Q: What does LDA give for Rb3CrH6 [Fm-3m]?
A: The Poisson's ratio (Hill) is 0.248, the polycrystalline P-wave velocity is 3.975 km/s, the transverse wave speed c_T in a polycrystalline solid is 2.301 km/s and the Debye characteristic temperature from elastic data is 303.4 K.

Q: What does r2SCAN give for Hf4O [Pm-3m]?
A: The Poisson's ratio (Hill) is 0.255, the polycrystalline P-wave velocity is 4.394 km/s, the transverse wave speed c_T in a polycrystalline solid is 2.520 km/s and the Debye characteristic temperature from elastic data is 318.0 K.